First-principles data

When LaMnSe3 (space group Pnma) is calculated with r²SCAN, the band centre from the Fermi level (filled shells, Se 4p) is -2.94 eV. We ran r2SCAN with spin–orbit coupling on BaZrO3 (space group R-3) and found that its valence spin splitting is 0.00 meV, its valence spin splitting coefficient α is 0.00 eV Å, its conduction spin splitting is 0.00 meV and its conduction spin splitting coefficient α is 0.00 eV Å. When C35H30BrFN4O4 (space group P1) is calculated with HSE06, the calculated band gap is 3.2 eV. When Sr2CuF7 (space group C2/c) is calculated with r2SCAN shifted to the HSE06 gap, the refractive index at 589 nm (along b) is 1.46, the refractive index at 589 nm (at 25° from a) is 1.66 and the refractive index at 589 nm (at 39° from c) is 1.67. We ran HSE06 on TlMgTeI (space group P3m1) and found that its calculated band gap is 2.4 eV. When TaCrIr2 (space group I4/mmm) is calculated with r²SCAN, the sizes of spin moments (with spin-orbit coupling, Cr) is 2.92 μB. When Sr3CoFe2O9 (space group C2/m) is calculated with r2SCAN+U, the volume is 11 Å³ per atom. When AcAs (space group Fm-3m) is calculated with r2SCAN with spin–orbit coupling, the r2SCAN gap with the coupling is 0.18 eV. When Ti6Al2Ge (space group P-62m) is calculated with r²SCAN, the quadrupole coupling size (Ge) is 3.32 MHz and the highest NQR line (Ge) is 0.554 MHz. We ran r²SCAN on LaPt4Zn (space group Cmmm) and found that its colour CIELAB (L*) is 80, its colour CIELAB (a*) is 0.00, its colour CIELAB (b*) is 1 and its colour CIELAB (C*) is 1. When Ba6RhIn2 (space group P21/c) is calculated with r²SCAN, the net moment is 0.3 μB per atom. We ran r²SCAN on perovskite CaNiH3 and found that its mean Bader basin volume (Ca) is 12.1 Å³, its mean Bader basin volume (Ni) is 12.7 Å³ and its mean Bader basin volume (H) is 6.0 Å³. When Sr2Cd(BO3)2 (space group C2/m) is calculated with r²SCAN, the volume is 12 Å³ per atom. We ran r2SCAN+rVV10 on Cs2KAmBr6 (space group Fm-3m) and found that its effective density of valence states at 300 K is 3.9e+20 per cm³, its distance to the next valence band of its spin is 0.00 eV and its distance to the valence top of the other spin is 1.11 eV. We ran r2SCAN+U on CaMnO3 (space group Cmcm) and found that its distance to the next valence band of its spin is 0.00 eV. When Li2Sr2ZrS5 (space group C2/m) is calculated with r²SCAN, the volume is 22 Å³ per atom.